Compound; System; Theory; Remark; Result
clean 4H-SiC(11-20) surface; Cl atom (bonded to Si of the surface) of reacted HCl (split into Cl (on Si) and H (on C)), surface concentration Γ = 0.93 nm⁻²; r2SCAN+rVV10; other products may be lower; "Cl–Si bond length to the surface 2.09 Å; height above the topmost non-hydrogen atom of the adsorbate-free surface 1.8 Å"
bare (010) face of beta-Ga2O3; "Cl atom (in Cl2HSi; bonded to Si, and to Ga of the surface) of reacted SiHCl3 (split into Cl2HSi (on Ga and O) and Cl (on Ga)), surface concentration Γ = 0.73 nm⁻²"; r2SCAN+rVV10; "the surface is metastable, as it has a lower form; other products may be lower"; "internuclear distance of the chlorine-silicon bond 2.11 Å; Cl–Ga bond length to the surface 2.60 Å; height above the topmost non-hydrogen atom of the adsorbate-free surface 1.9 Å"